First-principles data

hexagonal WC in P$\bar{6}$m2, free-standing (11$\bar{2}$0) slab, 1.17 nm thick,, 8 monolayers / DFT-r2SCAN (remark: this method missed its lab check on elements' work functions; magnetic here, unlike the bulk, perhaps spuriously) / work function: 4.81 eV
wz-CoO(0001) with 5.7 bridging OH nm⁻², as a model of the native oxide on cobalt, (cyclopentadienyl)trimethoxohafnium adsorbed, 1.40 nm² surface unit cell, gas-phase pressure of 10 Pa / transition-state theory on rev-vdW-DF2//r²SCAN+rVV10 (remark: not checked against measurements; includes a rearrangement of the surface; this method nearly closes the oxide's gap) / log10 of the equilibrium fractional coverage by the intact molecule, ignoring reactions (250 °C): -2.3
gas-phase dissociative electron attachment e⁻ + AlH(OMe)2 → Al(OMe)2⁻ + H / PBE0-D3(BJ)//ωB97X-D3(BJ) (remark: not checked against measurements) / thermochemical threshold energy at 0 K: 2.05 eV
O_i in a-In-Ga-O (In:Ga = 1:5), peroxide dumbbell when relaxed at charge 0, O–Ga bonds of 1.91/2.07 Å at one end and 1.98/2.29 Å at the other, ε$_F$ at CBM, vs. ½O$_2$ / HSE06 (relaxed in HSE06) (remark: a learned potential made the glass; not checked against measurements, and a related check on crystals missed; one site in one model) / formation energy (charge 0): 1.22 eV / formation energy (charge -1): 0.34 eV / formation energy (charge -2): -1.08 eV
gaseous Ir(acac)(cod)⁺, doublet, cation of: (acetylacetonato)(1,5-cyclooctadiene)iridium / ωB97X-D3(BJ) / Hirshfeld charge on the Ir atom: 0.47 e / Hirshfeld charge on the acetylacetonato ligand: 0.08 e / Hirshfeld charge on the 1,5-cyclooctadiene ligand: 0.45 e / Hirshfeld spin population on the Ir atom: 0.91 / Hirshfeld spin population on the acetylacetonato ligand: 0.04 / Hirshfeld spin population on the 1,5-cyclooctadiene ligand: 0.04
zinc-blende GaP in F-43m, interstitial P, charge 0, spin 1/2, about Cs symmetry, nucleus: P with 4 Ga at 2.33 to 2.37 Å, 4.66 Å from the atom with the most spin, mean of 2 alike / PBEsol on HSE06 geometries (remark: the isotropic part lacks core polarization; in a test radical the isotropic part was over 25% off the all-electron value) / isotropic ³¹P hyperfine coupling a: 78.8 MHz / axial ³¹P hyperfine coupling b (A∥ = a + 2b): 10.8 MHz
tetragonal Co$_2$YB$_2$ in I4/mmm / LAK (remark: not checked against measurements) / Fermi surface area summed over both spins: 21.6 Å⁻² / mean Fermi velocity: 5.44 ×10⁵ m/s / density of states at the Fermi level: 0.310 states/(eV atom)
Si(100)-2×1 surface saturated with H–Si–Si–OH dimers, all oriented the same way within a row, O atom (in C5H8O2; bonded to C, and to Si of the surface; accepting an H bond from O) of reacted acetylacetone (enol) (inserted into a surface Si-Si bond), surface concentration Γ = 0.85 nm⁻² / HSE06 ΔSCF on r²SCAN+rVV10 geometries (remark: other products may be lower) / core-level O 1s binding energy (from the vacuum level of the adsorbate-free surface, calibrated to one measured line): 536.31 eV
monoclinic ZnGaInO$_4$ in P2/m, In monovacancy, Ga and Zn ordered in rows, charge -1, spin 1, on the In site with 6 O at a mean 2.19 Å, about C2h symmetry, nucleus: In with 6 O at 2.09 to 2.26 Å, 2.23 Å from the atom with the most spin, mean of 4 alike / DFT-HSE06 (remark: this charge is never the stable one) / quadrupole coupling eQVzz/h of ¹¹⁵In: 158 MHz / field-gradient asymmetry η: 0.53 / net spin on the atom (in its Voronoi cell): -0.005 electrons / net s spin on the atom (in its PAW sphere): -0.003 electrons / net p spin on the atom (in its PAW sphere): -0.005 electrons
cubic AlCo in Pm$\bar{3}$m, under uniaxial tension along [111], all other stress components relaxed / DFT-r2SCAN (remark: run without spin, though a magnetic state lies lower at the highest stress) / strain energy (at 15% tensile strain): 192.4 meV/atom / strain energy (at 17.5% tensile strain): 243.6 meV/atom / strain energy (at 20% tensile strain): 296.3 meV/atom / strain energy (at 22.5% tensile strain): 349.7 meV/atom / strain energy (at 25% tensile strain): 403.3 meV/atom / strain energy (at 27.5% tensile strain): 456.4 meV/atom
bulk non-polar orthorhombic (Pbcn) HfO2 / PBEsol on r²SCAN+rVV10 geometries (remark: not checked against measurements) / energy relative to the bulk monoclinic (P21/c) phase: 133.1 meV per cation
non-crystalline Si$_3$N$_4$ with 4.3 surface NH$_2$ and 4.3 surface NH per square nanometer, reaction [C2H3O2]* + Ru(acac)3 → acac* + [C2H3O2]Ru(acac)2 (Ru(acac)3 = tris(acetylacetonato)ruthenium) at a full inhibitor layer of acetic acid (bound by AcOH + NH2* → C2H3O2* + NH3; 4.3 per nm²), 1.16 nm² surface unit cell / optB88-vdW//r²SCAN+rVV10 (remark: not checked against measurements; crowded by its periodic images; from a constrained structure, not a true saddle; its edge-sharing tetrahedra may be unusually reactive; one patch of a glass that a learned potential made; the slab has a lower form) / activation barrier (from the adsorbed state): 4.15 eV